According to r²SCAN+rVV10, a C atom (bonded to O and 2 C, and to Ir of the surface; C-O 1.39 Å, C-C 1.49 to 1.53 Å, C-surface Ir 2.15 Å) of intact adsorbed hexafluoroacetylacetone (enol) on bare Ir(111) (coverage 0.98 per nm²) has a vertical offset Δz from the highest non-H atom of the pre-adsorption surface of 2.0 Å.
According to r²SCAN+rVV10, an N atom (in C4H11HfN2; bonded to 2 C and Hf, and to Hf of the surface; N-C 1.46 to 1.48 Å, N-Hf 2.15 Å, N-surface Hf 2.27 Å) of the adsorbed product of the step O-Hf(NMe2)3* → O-Hf(NMe2)(NMeCH2)* + HNMe2 (earlier: Hf(NMe2)4 binds at O-H and loses NMe2 as HNMe2) on ($\bar{1}$11)-oriented monoclinic HfO$_{2}$ after surface hydroxylation (2.3 × 10¹⁴ terminal and 2.3 × 10¹⁴ bridging OH groups/cm²) (surface coverage 0.76 nm⁻²) (remark: the product may have lower forms) has a vertical offset Δz from the highest non-H atom of the pre-adsorption surface of 0.5 Å.
According to r²SCAN+rVV10, an N atom (in C11H24N3Zr; bonded to 2 C and Zr; N-C 1.44 to 1.45 Å, N-Zr 2.04 Å) of reacted ZrCp(NMe2)3 (turned into C11H24N3Zr (with H from the slab, on O)) on amorphous SiO$_{2}$ surface at a coverage of 4.1 OH per nm² (surface coverage 0.69 nm⁻²) (remark: one small patch, and a learned potential made the glass; the surface is metastable, as it has a lower form; other products may be lower) has a vertical offset Δz from the highest non-H atom of the pre-adsorption surface of 2.6 Å.
According to r²SCAN+rVV10, a Cl atom (bonded to Ge; Cl-Ge 2.23 Å) of intact adsorbed GeCl4 on amorphous Al$_{2}$O$_{3}$ surface at a coverage of 7.2 OH per nm² (surface coverage 0.90 nm⁻²) (remark: one small patch, and a learned potential made the glass; the surface is metastable, as it has a lower form; a bond of the surface opens) has a vertical offset Δz from the highest non-H atom of the pre-adsorption surface of 0.7 Å.
According to r²SCAN+rVV10, a Cl atom (bonded to Si, and to Ru of the surface; Cl-Si 2.20 Å, Cl-surface Ru 2.56 Å) of intact adsorbed Si2Cl6 on Ru(0001), with a quarter layer of O in hcp hollows (2×2) (coverage 0.99 per nm²) (remark: at best metastable, as a reacted form is lower) has a vertical offset Δz from the highest non-H atom of the pre-adsorption surface of 1.3 Å.
At the r²SCAN+rVV10 level, an F atom (bonded to C; F-C 1.35 Å; one of 2 alike) of intact adsorbed hexafluorobutadiene on bare, unpassivated (001) surface of the C54 polymorph of TiSi$_{2}$ (surface coverage 0.64 nm⁻²) (remark: the thin slab distorts; the surface is metastable, as it has a lower form; at best metastable, as a reacted form is lower) shows a vertical offset Δz from the highest non-H atom of the pre-adsorption surface of 2.9 Å.
According to r²SCAN+rVV10, a C atom (in C8H10O2Ru; bonded to O and Ru; C-O 1.20 Å, C-Ru 1.84 Å) of the adsorbed product of the step Ru(dmbd)(CO)3 → Ru(dmbd)(CO)2* + CO* (dmbd = 2,3-dimethylbutadiene) on clean TiN(100) slab (surface coverage 0.86 nm⁻²) (remark: the product may have lower forms) has a vertical offset Δz from the highest non-H atom of the pre-adsorption surface of 2.6 Å.